Computed values

Al(N(CH3)2)(CH3) adsorbed on Mo(321) / RPBE//rev-vdW-DF2 (remark: the same calculation in rev-vdW-DF2 missed its lab check) / formation energy (against Al(s), CH4(g), NH3(g) and H2(g)): 1.19 eV
CH₃C(CH)CHC(CH₂)CH₂/Ru(101̄5) adsorption system / optB88-vdW//rev-vdW-DF2 (remark: the same calculation in rev-vdW-DF2 missed its lab check) / formation energy (against CH4(g) and H2(g)): 4.55 eV
low-density a-InGaZnO₄ (4.75 g/cm³) with interstitial F, fluoride site in the -1 state, F–cation distances 1.95 Å (Zn) and 2.25 Å (In), E_F at the CB edge, ref. ½F₂ / r2SCAN meta-GGA (remark: a learned potential made the glass; not checked against measurements; one site in one model) / formation energy (charge -1): -3.05 eV
cyclic adsorbate cyclo[C(CHCH)CHCHCHCH] on a Rh(211) slab / optB88-vdW//rev-vdW-DF2 (remark: the same calculation in rev-vdW-DF2 missed its lab check) / formation energy (against CH4(g) and H2(g)): 5.78 eV
atomic H adsorbed on Si-terminated tetragonal MoSi2(112) precovered with 12.1 Si per nm², 1.24 nm² cell / RPBE//rev-vdW-DF2 (remark: the same calculation in rev-vdW-DF2 missed its lab check on clean surfaces; the surface itself rearranges; the layer rearranges into a lower form than its reference) / formation energy (against H2(g)): -0.49 eV / change in adsorption energy from the clean surface (positive if weaker): -0.02 eV
O_i defect in amorphous In-Ga-Zn oxide, cation ratio In:Ga:Zn = 10:1:1, at a site where it rests at charge 0 as a peroxide ion, with O bonded to In at 2.24 Å, Ga at 2.26 Å, In at 2.27 Å, and O bonded to In at 2.14 Å, In at 2.29 Å, Fermi level at the conduction band minimum, against ½O2 / HSE06 hybrid DFT (remark: a learned potential made the glass; not checked against measurements, and a related check on crystals missed; one site in one model) / formation energy (charge 0): 0.99 eV / formation energy (charge -2): 0.03 eV
ring-C6 adsorbed on Al-terminated γ-TiAl(110), ring-C6: a ring of bare carbon atoms / r²SCAN+rVV10//rev-vdW-DF2 (remark: the same calculation in rev-vdW-DF2 missed its lab check; the surface itself rearranges; the slab's lower magnetic state isn't used) / formation energy (against CH4(g) and H2(g)): 11.03 eV
BF₂/W(110) adsorption system / r²SCAN+rVV10//rev-vdW-DF2 (remark: the same calculation in rev-vdW-DF2 missed its lab check) / formation energy (against HF(g), BH3(g) and H2(g)): -3.69 eV
interface-adjacent O vacancy for o-Hf₀.₅Zr₀.₅O₂(100) on a-SiO₂, 1.8 Å into the orthorhombic Hf0.5Zr0.5O2 from interface 1, at a site bonded to 2 Hf + 1 Zr, Fermi level at the VBM of orthorhombic Hf0.5Zr0.5O2, against O2 molecules / HISS (remark: one site in one model; not checked against measurements) / formation energy (charge +1): 2.13 eV / formation energy (charge 0): 6.80 eV / formation energy (charge -1): 12.76 eV / formation energy (charge -2): 18.63 eV
cyclo[C(CH)CCHCHCH](ads) on Al₃Sc(111), Al/Sc-terminated / optB88-vdW//rev-vdW-DF2 (remark: the same calculation in rev-vdW-DF2 missed its lab check) / formation energy (against CH4(g) and H2(g)): 6.30 eV
OH(ads) on F-precovered Ir(111) with an F areal density of 11.6 × 10^14 cm⁻², 1.03 nm² surface supercell / r²SCAN+rVV10//rev-vdW-DF2 (remark: the same calculation in rev-vdW-DF2 missed its lab check on clean surfaces) / formation energy (against H2O(g) and H2(g)): -0.36 eV / change in adsorption energy from the clean surface (positive if weaker): -0.46 eV
CNH₂ surface species on an Al₃Ta(110) slab with aluminum termination / rev-vdW-DF2 (remark: this method missed its lab check) / formation energy (against CH4(g), NH3(g) and H2(g)): 2.03 eV
substitutional nitrogen impurity (N_O) in an amorphous oxide of In and Ga in the atomic ratio 1:2, for E_F at the conduction band minimum and ½N₂ and ½O₂ reservoirs, at the oxygen site formerly bound to gallium at 1.86, 1.87 and 2.06 Å / DD-PBE0 (remark: a learned potential made the glass; not checked against measurements, and a related check on crystals missed; a single hole may be bound too weakly; one site in one model) / formation energy (charge 0): 4.68 eV
interstitial F in amorphous Ga-Zn oxide (Ga:Zn = 1:5), at a site where it rests at charge -1 as a fluoride ion, with F bonded to Zn at 2.02 Å, Zn at 2.04 Å, Zn at 2.37 Å, Fermi level at the conduction band minimum, against ½F2 / HSE06 hybrid DFT (remark: a learned potential made the glass; not checked against measurements; one site in one model; includes a lasting rearrangement of the glass) / formation energy (charge -1): -3.42 eV
AlH3F adsorbed on Al-terminated RuAl(100) / rev-vdW-DF2 (remark: this method missed its lab check) / formation energy (against Al(s), HF(g) and H2(g)): -3.62 eV
CH2CC adsorbed on Si-terminated TaSi2(10-12) / r²SCAN+rVV10//rev-vdW-DF2 (remark: the same calculation in rev-vdW-DF2 missed its lab check) / formation energy (against CH4(g) and H2(g)): 3.84 eV
Ir(CH2CHCH2)(CO)2 adsorbed on Si-terminated IrSi(011) (axes b < a < c) / rev-vdW-DF2 (remark: this method missed its lab check) / formation energy (against Ir(s), CH4(g), H2O(g) and H2(g)): 4.88 eV
CH3CH2CH2C adsorbed on Ni(111) / r²SCAN+rVV10//rev-vdW-DF2 (remark: the same calculation in rev-vdW-DF2 missed its lab check) / formation energy (against CH4(g) and H2(g)): 2.80 eV